According to r2SCAN+rVV10, the (010) facet of MgCd3S4 (magnesium cadmium sulfide) (Pmn21, #31) has a semilocal ionisation potential IP = E_vac − EV of 6.58 eV and a CBM depth below vacuum (semi-local functional) of 4.33 eV. According to RPBE, the (001) facet of BaCu6P2 (barium copper phosphide) (P4/mmm, #123) has an adsorption energy of atomic hydrogen at the GGA-RPBE level of 0.384 eV.